First-principles data

Crystal	Symmetry	Method	Result
Nb2Rh5Pt5	C2/m	r2SCAN	unscreened free-carrier plasma energy ħω_p 3.54 eV; unscreened plasma energy (minimum over polarisation directions) 3.07 eV; plasmonic quality factor −ε1/ε2 at 633 nm 0.06; total solar absorptance of an opaque surface 31 %; luminous transmittance T_lum for a 10 nm thin film 10 %; width of the hyperbolic region 0.00 eV
Pd9Cu2In	P4/mmm	r2SCAN	unscreened free-carrier plasma energy ħω_p 4.64 eV; unscreened plasma energy (minimum over polarisation directions) 4.10 eV; plasmonic quality factor −ε1/ε2 at 633 nm 0.72; total solar absorptance of an opaque surface 29 %; luminous transmittance T_lum for a 10 nm thin film 26 %; width of the hyperbolic region 0.00 eV
MoRu4Al3	P4/mmm	r2SCAN	unscreened free-carrier plasma energy ħω_p 4.14 eV; unscreened plasma energy (minimum over polarisation directions) 3.58 eV; lowest-energy plasmon 23.55 eV; total solar absorptance of an opaque surface 47 %; luminous transmittance T_lum for a 10 nm thin film 15 %; width of the hyperbolic region 0.00 eV
Zn2In2F7	C2/m	r2SCAN	unscreened free-carrier plasma energy ħω_p 2.16 eV; unscreened plasma energy (minimum over polarisation directions) 0.63 eV; lowest-energy plasmon 1.80 eV; interband threshold energy Eib 2.74 eV; photon-energy span of the clear window above the plasmon 0.94 eV; total solar absorptance of an opaque surface 77 %
Ca4Ag2Au	R-3m	r2SCAN	unscreened free-carrier plasma energy ħω_p 3.62 eV; unscreened plasma energy (minimum over polarisation directions) 3.45 eV; lowest-energy plasmon 5.09 eV; plasmonic quality factor −ε1/ε2 at 633 nm 1.8; total solar absorptance of an opaque surface 30 %; luminous transmittance T_lum for a 10 nm thin film 60 %
CaZr2Pt2	I4/mmm	r2SCAN	unscreened free-carrier plasma energy ħω_p 3.32 eV; unscreened plasma energy (minimum over polarisation directions) 2.99 eV; lowest-energy plasmon 10.94 eV; total solar absorptance of an opaque surface 50 %; luminous transmittance T_lum for a 10 nm thin film 33 %; width of the hyperbolic region 0.00 eV
Mg2HfRh4Ga	P4/mmm	r2SCAN	unscreened free-carrier plasma energy ħω_p 4.12 eV; unscreened plasma energy (minimum over polarisation directions) 3.99 eV; lowest-energy plasmon 16.46 eV; total solar absorptance of an opaque surface 45 %; luminous transmittance T_lum for a 10 nm thin film 25 %; width of the hyperbolic region 0.00 eV
Cu15AuZn4	P4/mmm	r2SCAN	unscreened free-carrier plasma energy ħω_p 7.73 eV; unscreened plasma energy (minimum over polarisation directions) 7.13 eV; lowest-energy plasmon 10.08 eV; plasmonic quality factor −ε1/ε2 at 633 nm 2.9; total solar absorptance of an opaque surface 17 %; luminous transmittance T_lum for a 10 nm thin film 46 %
Ag2Au3In2	C2/m	r2SCAN	unscreened free-carrier plasma energy ħω_p 6.77 eV; unscreened plasma energy (minimum over polarisation directions) 6.32 eV; plasmonic quality factor −ε1/ε2 at 633 nm 1.4; total solar absorptance of an opaque surface 20 %; luminous transmittance T_lum for a 10 nm thin film 25 %; width of the hyperbolic region 0.00 eV
IrZn2	I4/mmm	r2SCAN	unscreened free-carrier plasma energy ħω_p 5.78 eV; unscreened plasma energy (minimum over polarisation directions) 5.48 eV; lowest-energy plasmon 14.03 eV; plasmonic quality factor −ε1/ε2 at 633 nm 0.09; total solar absorptance of an opaque surface 45 %; luminous transmittance T_lum for a 10 nm thin film 28 %
Y5GeSe4	Immm	r2SCAN	unscreened free-carrier plasma energy ħω_p 4.57 eV; unscreened plasma energy (minimum over polarisation directions) 4.03 eV; lowest-energy plasmon 1.68 eV; photon-energy span of the clear window above the plasmon 0.00 eV; total solar absorptance of an opaque surface 51 %; luminous transmittance T_lum for a 10 nm thin film 57 %
LaAgZn2	F-43m	r2SCAN	unscreened free-carrier plasma energy ħω_p 3.86 eV; lowest-energy plasmon 12.24 eV; plasmonic quality factor −ε1/ε2 at 633 nm 0.86; total solar absorptance of an opaque surface 37 %; luminous transmittance T_lum for a 10 nm thin film 32 %; average interband contribution to Im(ε) in the 800–2500 nm range 39
Sc4As3Se	Cmmm	r2SCAN	unscreened free-carrier plasma energy ħω_p 3.83 eV; lowest-energy plasmon 17.74 eV; total solar absorptance of an opaque surface 61 %; luminous transmittance T_lum for a 10 nm thin film 39 %; width of the hyperbolic region 0.00 eV; average interband contribution to Im(ε) in the 800–2500 nm range 3.8
ZrRh4Zn2Al	P4/mmm	r2SCAN	unscreened free-carrier plasma energy ħω_p 4.04 eV; unscreened plasma energy (minimum over polarisation directions) 3.94 eV; lowest-energy plasmon 16.95 eV; total solar absorptance of an opaque surface 47 %; luminous transmittance T_lum for a 10 nm thin film 21 %; width of the hyperbolic region 0.00 eV
Sr2IrO3	Immm	r2SCAN	unscreened free-carrier plasma energy ħω_p 3.36 eV; unscreened plasma energy (minimum over polarisation directions) 0.11 eV; lowest-energy plasmon 2.74 eV; interband threshold energy Eib 5.36 eV; photon-energy span of the clear window above the plasmon 2.62 eV; total solar absorptance of an opaque surface 60 %
La3Ni4Al2	C2/m	r2SCAN	unscreened free-carrier plasma energy ħω_p 2.92 eV; unscreened plasma energy (minimum over polarisation directions) 2.48 eV; lowest-energy plasmon 12.39 eV; plasmonic quality factor −ε1/ε2 at 633 nm 0.16; total solar absorptance of an opaque surface 40 %; luminous transmittance T_lum for a 10 nm thin film 25 %
Sc3Mg	P4/mmm	r2SCAN	unscreened free-carrier plasma energy ħω_p 2.73 eV; unscreened plasma energy (minimum over polarisation directions) 2.45 eV; lowest-energy plasmon 4.86 eV; photon-energy span of the clear window above the plasmon 0.00 eV; plasmonic quality factor −ε1/ε2 at 633 nm 0.29; total solar absorptance of an opaque surface 43 %
Ca2NiAu3Al4	P-4m2	r2SCAN	unscreened free-carrier plasma energy ħω_p 4.84 eV; unscreened plasma energy (minimum over polarisation directions) 2.62 eV; lowest-energy plasmon 11.84 eV; plasmonic quality factor −ε1/ε2 at 633 nm 0.64; total solar absorptance of an opaque surface 30 %; luminous transmittance T_lum for a 10 nm thin film 31 %
Y8Si5As	I-4	r2SCAN	unscreened free-carrier plasma energy ħω_p 1.58 eV; lowest-energy plasmon 14.75 eV; total solar absorptance of an opaque surface 53 %; luminous transmittance T_lum for a 10 nm thin film 33 %; width of the hyperbolic region 0.00 eV; average interband contribution to Im(ε) in the 800–2500 nm range 21
ZrAuZn2	Cmcm	r2SCAN	unscreened free-carrier plasma energy ħω_p 3.97 eV; unscreened plasma energy (minimum over polarisation directions) 3.33 eV; lowest-energy plasmon 13.79 eV; total solar absorptance of an opaque surface 42 %; luminous transmittance T_lum for a 10 nm thin film 22 %; width of the hyperbolic region 0.00 eV
BaPd2Ga5	Immm	r2SCAN	unscreened free-carrier plasma energy ħω_p 4.92 eV; unscreened plasma energy (minimum over polarisation directions) 4.08 eV; lowest-energy plasmon 12.47 eV; plasmonic quality factor −ε1/ε2 at 633 nm 0.51; total solar absorptance of an opaque surface 33 %; luminous transmittance T_lum for a 10 nm thin film 24 %
Tb2Ni3Si5	Ibam	r2SCAN	unscreened free-carrier plasma energy ħω_p 3.36 eV; unscreened plasma energy (minimum over polarisation directions) 2.65 eV; lowest-energy plasmon 18.00 eV; total solar absorptance of an opaque surface 45 %; luminous transmittance T_lum for a 10 nm thin film 25 %; width of the hyperbolic region 0.00 eV
LaRh2Zn4	P42/mnm	r2SCAN	unscreened free-carrier plasma energy ħω_p 4.74 eV; unscreened plasma energy (minimum over polarisation directions) 4.27 eV; lowest-energy plasmon 11.72 eV; plasmonic quality factor −ε1/ε2 at 633 nm 0.14; total solar absorptance of an opaque surface 38 %; luminous transmittance T_lum for a 10 nm thin film 22 %
Ca4Pt3Au	P4/mmm	r2SCAN	unscreened free-carrier plasma energy ħω_p 4.79 eV; unscreened plasma energy (minimum over polarisation directions) 4.72 eV; lowest-energy plasmon 10.30 eV; plasmonic quality factor −ε1/ε2 at 633 nm 0.90; total solar absorptance of an opaque surface 35 %; luminous transmittance T_lum for a 10 nm thin film 33 %